TaW (Cmmm), (010) surface
functional: r²SCAN
E_vac − E_F: 4.87 eV

Li3RaBa2Y2BiO9 (C222_1)
functional: r²SCAN
volumetric mass density: 6.38 g cm⁻³
formation energy with respect to competing phases: 37 meV atom⁻¹
cohesive energy: 5.25 eV per atom

In2Ta3S6 (R32)
functional: r2SCAN+rVV10
incompressibility: 40 GPa

MnU2O6 (Immm)
functional: HSE
calculated smallest direct gap: 2.64 eV
volumetric mass density: 9.41 g cm⁻³
formation energy with respect to competing phases: 71 meV atom⁻¹

YScC (R3)
functional: r²SCAN
volumetric mass density: 3.93 g cm⁻³
formation energy with respect to competing phases: 95 meV atom⁻¹
cohesive energy: 5.66 eV per atom
DOS at the Fermi level: 0.54 per eV per atom

ordered CdTe0.5S0.5 (Pmc2_1)
functional: r²SCAN
calculated VBM–CBM gap: 0.63 eV

cubic perovskite CsHgF3 (Pm-3m)
functional: r²SCAN
shallow-donor binding energy in the hydrogenic effective-mass approximation: 63.59 meV
effective donor Bohr radius a_D: 10.4 Å
static relative permittivity ε_r screening a point charge: 11.8

ScWC2 (Pnma)
functional: r²SCAN
average volume per atom: 11.7 Å³ per atom

LaPaO4 (I41/amd)
functional: r²SCAN
net magnetization: 0.00 μ_B/atom

La2Te2O7(331) (Fd-3m)
functional: r²SCAN
remark: perhaps lowered by a distortion
surface energy: 0.16 J/m2

Ce4PtO9 (Fmmm)
functional: HSE
calculated VBM–CBM gap: 2.08 eV

BiBO3 (P21/c)
functional: HSE
calculated VBM–CBM gap: 4.23 eV

4H-GaAs(21-30) (P6_3mc)
functional: r²SCAN
surface energy: 0.72 J/m2
experiment: GaAs (zinc-blende, F-43m): surface energy 0.86 J/m² ((110) face)

TiVAl2 (I4/mmm)
functional: GGA-PBEsol
net magnetization: 0.00 μ_B/atom

Li2BeS2 (Ibam)
functional: HSE
calculated VBM–CBM gap: 5.03 eV

Lu7Zr8N16(0001) (R-3m)
functional: GGA-PBEsol
E_vac − E_F: 6.66 eV

ZnIn2SiP4 (I-4)
functional: r2SCAN+rVV10
E_f: -0.36 eV per atom

Zr3Ir2C2 (R-3m)
functional: r²SCAN
volumetric mass density: 10.76 g cm⁻³
formation energy with respect to competing phases: 366 meV atom⁻¹
cohesive energy: 7.23 eV per atom
DOS at the Fermi level: 0.55 per eV per atom

SrLa2Co2O6 (C2/m)
functional: r2SCAN+U
maximum local magnetic moment: 2.42 Bohr magnetons
magnetization: 0.00 T
energy change from FM to the most stable non-FM ordering: -94 meV per magnetic atom

MgHf12InGe4C6 (P-6)
functional: r²SCAN
E_f: -0.81 eV per atom

clinopyroxene CaZnGe2O6 (C2/c)
functional: r²SCAN
calculated VBM–CBM gap: 3.29 eV

TiNbO3 (R-3)
functional: r²SCAN
remark: the magnetic order is undecided
net magnetization: 0.00 μ_B/atom

BaSrLa6Sc4Mg4Ge8H6 (P4mm)
functional: r²SCAN
Wulff-averaged surface energy: 0.57 J/m2
surface area fraction of the dominant form on the equilibrium crystal shape: 67 %
Wulff shape flatness: 3.98
elongation of the equilibrium morphology: 1
sphericity of the equilibrium crystal shape: 0.68
nanoparticle formation energy (size 5 nm): -0.640 eV per atom

Cs2TeF6 (Fm-3m)
functional: r²SCAN
E_f: -2.59 eV per atom